Compound & Case & Method & Remark & Result \\
\hline
Y-doped polar orthorhombic Hf$_{0.5}$Zr$_{0.5}$O$_2$ (Pca2₁) with Y on 6.25% of cation sites and charge-compensating vacancies on 1.56% of O sites & (111) layer under equibiaxial strain of -1%, one Hf$_{15}$Zr$_{15}$Y$_2$O$_{63}$ special quasi-random cell, domain-wall-free switching through Pbcm with oxygen displaced across the cation layers & GGA-PBEsol & not checked against measurements & switching barrier 144.2 meV per formula unit; energy of the reversed state relative to the start, with the dopants left in place 6.4 meV per formula unit; spontaneous polarization (half the charge switched along c) 65.7 μC/cm² \\
gaseous SnCl2(thf) & name: dichloro(tetrahydrofuran)tin & PBE0-D3(BJ)//ωB97X-D3(BJ) & not checked against measurements & vertical ionization energy 8.95 eV; adiabatic ionization energy 8.43 eV; adiabatic electron affinity (the anion is in loosely held pieces) 1.11 eV; anion vertical detachment energy (the anion is in loosely held pieces) 1.96 eV \\